| compound | system | functional | remark | Bader atomic charge q(Hf) in the electronic ground state [e] | Bader atomic charge q(Hf) in the core-hole final state, hole charge counted [e] | spread of initial-state Hf 4f7/2 binding-energy shifts over like sites (maximum minus minimum) [eV] |
|---|---|---|---|---|---|---|
| amorphous HfO₂ surface at a coverage of 6.7 OH per nm² | surface Hf atom (bonded to 6 O; 3.3 Å below the surface's top heavy atom; one of 4 alike) | r2SCAN on r2SCAN+rVV10 geometries | one small patch, and a learned potential made the glass | 2.60 | 2.74 | 0.08 |